Calculated properties

r2SCAN+rVV10 run on Ta4Pd in Fmmm, (010) surface, 9.0 Å film finished: DOS within ~0.2 eV of EF = 0.955 states/eV per atom